barium osmium fluoride (BaOsF₆) [#148]
functional: PBEsol
elastic modulus C44: 10.88 GPa
maximum spin magnetic moment on a single atom: 1.146 μ_B
Poisson's ratio from the Hill-averaged bulk and shear moduli: 0.320
aggregate compressional wave velocity VP: 2.773 km/s
speed of sound (shear waves, polycrystal): 1.428 km/s
ΘD (elastic): 196.0 K

beryllium cadmium sulfide (BeCd₆S₇) [#160]
functional: PET-OMat-S (machine-learned potential)
elastic modulus C44: 16.45 GPa
Poisson's ratio from the Hill-averaged bulk and shear moduli: 0.398
aggregate compressional wave velocity VP: 4.032 km/s
speed of sound (shear waves, polycrystal): 1.658 km/s
ΘD (elastic): 192.4 K

stolzite (WPbO₄)
functional: PET-OMat-S (machine-learned potential)
elastic modulus C44: 19.63 GPa
Poisson's ratio from the Hill-averaged bulk and shear moduli: 0.349
aggregate compressional wave velocity VP: 3.453 km/s
speed of sound (shear waves, polycrystal): 1.662 km/s
ΘD (elastic): 221.9 K

intermetallic Ag₆Pd [#148]
functional: GFN1-xTB (tight binding)
elastic modulus C44: 23.39 GPa
Poisson's ratio from the Hill-averaged bulk and shear moduli: 0.395
aggregate compressional wave velocity VP: 3.967 km/s
speed of sound (shear waves, polycrystal): 1.655 km/s
ΘD (elastic): 210.9 K

mercury lead selenide (HgPbSe) [#156]
functional: PBEsol
elastic modulus C44: 16.75 GPa
Poisson's ratio from the Hill-averaged bulk and shear moduli: 0.289
aggregate compressional wave velocity VP: 2.052 km/s
speed of sound (shear waves, polycrystal): 1.119 km/s
ΘD (elastic): 121.9 K

Cd4ZnS5 [R3m]
functional: Stillinger-Weber (force field)
elastic modulus C44: 36.77 GPa
Poisson's ratio from the Hill-averaged bulk and shear moduli: 0.251
aggregate compressional wave velocity VP: 5.102 km/s
speed of sound (shear waves, polycrystal): 2.942 km/s
ΘD (elastic): 338.6 K

zinc hafnium oxide (ZnHfO₃) [#148]
functional: MACE-MPA-0 (machine-learned potential)
elastic modulus C44: 16.33 GPa
Poisson's ratio from the Hill-averaged bulk and shear moduli: 0.423
aggregate compressional wave velocity VP: 4.777 km/s
speed of sound (shear waves, polycrystal): 1.743 km/s
ΘD (elastic): 258.2 K

LaHI₂ [#194]
functional: PET-OMat-S+D3(BJ) (machine-learned potential)
elastic modulus C44: 9.52 GPa
Poisson's ratio from the Hill-averaged bulk and shear moduli: 0.235

intermetallic TiWRu₃Co₃ [#115]
functional: MACE-MPA-0 (machine-learned potential)
elastic modulus C44: 141.0 GPa
Poisson's ratio from the Hill-averaged bulk and shear moduli: 0.308
aggregate compressional wave velocity VP: 5.948 km/s
speed of sound (shear waves, polycrystal): 3.134 km/s
ΘD (elastic): 442.3 K

rubidium aluminum bismuth hydride (RbAlBiH) [#156]
functional: MACE-MPA-0 (machine-learned potential)
elastic modulus C44: 9.74 GPa
Poisson's ratio from the Hill-averaged bulk and shear moduli: 0.302
aggregate compressional wave velocity VP: 2.684 km/s
speed of sound (shear waves, polycrystal): 1.429 km/s
ΘD (elastic): 155.0 K

intermetallic TiTaRu₂Ga₄ [#99]
functional: PET-OMat-S (machine-learned potential)
elastic modulus C44: 21.72 GPa
Poisson's ratio from the Hill-averaged bulk and shear moduli: 0.352
aggregate compressional wave velocity VP: 4.223 km/s
speed of sound (shear waves, polycrystal): 2.018 km/s
ΘD (elastic): 267.8 K

intermetallic LaPt₄ZnGa₂ [#166]
functional: PET-OMat-S (machine-learned potential)
elastic modulus C44: 38.45 GPa
Poisson's ratio from the Hill-averaged bulk and shear moduli: 0.364
aggregate compressional wave velocity VP: 3.687 km/s
speed of sound (shear waves, polycrystal): 1.706 km/s
ΘD (elastic): 217.8 K